| Crystal | Symmetry | System | Theory | Remark | Highest phonon wavenumber at q = 0 (without LO–TO splitting) [cm^-1] |
|---|---|---|---|---|---|
| BaPb<sub>2</sub>Te<sub>3</sub> | P-3m1, #164 | lattice fixed to that of BaSn<sub>2</sub>Te<sub>3</sub> | r2SCAN | without LO-TO splitting | 129 |
| Hf<sub>4</sub>SSe<sub>7</sub> | P3m1, #156 | - | r²SCAN+D3(BJ) | without LO-TO splitting | 306 |
| Ga<sub>2</sub>Al<sub>2</sub>As<sub>3</sub>Sb | C2, #5 | -3% equibiaxial strain in (001), other strain components zero | GFN1-xTB (tight binding) | without LO-TO splitting | 400 |
| SrClBr | R-3m | on the lattice of BaClBr | HSE06 | without LO-TO splitting | 155 |
| CaLa<sub>2</sub>SbN | P4/mmm, #123 | - | PET-MAD-S 1.6 (machine-learned potential) | without LO-TO splitting | 337 |
| CuNCO | Cmcm, #63 | - | MACE-MPA-0+D3(BJ) (machine-learned potential) | without LO-TO splitting | 2136 |
| MgBi2HfO6 | R3 | - | r2SCAN | without LO-TO splitting | 696 |
| TaZr<sub>2</sub>Mn | Immm, #71 | lattice fixed to that of TaNb<sub>2</sub>Mn | HSE06 | without LO-TO splitting | 311 |
| half-Heusler CuMgBi | - | 3 GPa | PBEsol | without LO-TO splitting | 213 |
| Rb<sub>2</sub>NaAsBr<sub>2</sub>Cl<sub>4</sub> | I4/mmm, #139 | - | PBEsol | without LO-TO splitting | 269 |
| HgScAu<sub>2</sub>Si<sub>2</sub> | P-6m2, #187 | - | PET-OMAD-S (machine-learned potential) | without LO-TO splitting | 323 |
| HfSH2 | R-3m | - | PET-OMAD-S+D3(BJ) (machine-learned potential) | without LO-TO splitting | 1437 |
| NiSn | Pm-3m, #221 | - | LDA | without LO-TO splitting | 132 |
| HfZrGeP | R3m, #160 | - | PET-OMat-S (machine-learned potential) | without LO-TO splitting | 356 |
| LaCu<sub>4</sub>Pd | F-43m, #216 | - | HISS | without LO-TO splitting | 246 |
| AgAlSe<sub>2</sub> | P-4m2, #115 | under biaxial strain of +1.5% in the (001) plane | r2SCAN | without LO-TO splitting | 384 |
| La<sub>2</sub>InGe | P4/mmm, #123 | - | PBEsol | without LO-TO splitting | 154 |
| LaSiAl<sub>3</sub> | I4mm, #107 | - | HSE06 | without LO-TO splitting | 357 |
| Ni2SnO4 | Fd-3m | - | SevenNet-l3i5 (machine-learned potential) | not the ground state; without LO-TO splitting | 624 |
| Ca2AgZn2 | Immm | - | PBEsol | without LO-TO splitting | 203 |
| WGe<sub>5</sub>C<sub>6</sub> | C222, #21 | 6 GPa | r2SCAN | without LO-TO splitting | 794 |
| CaScCu<sub>2</sub>Pb<sub>2</sub> | P-3m1, #164 | - | HSE06 | without LO-TO splitting | 210 |
| A15 Nb<sub>3</sub>Rh | - | under uniaxial strain of -0.5% in the [110] direction | PBEsol | without LO-TO splitting | 281 |
| Al<sub>4</sub>SnSiTe<sub>2</sub> | I-4, #82 | lattice fixed to that of Al<sub>4</sub>SnSiSe<sub>2</sub> | PBEsol | without LO-TO splitting | 486 |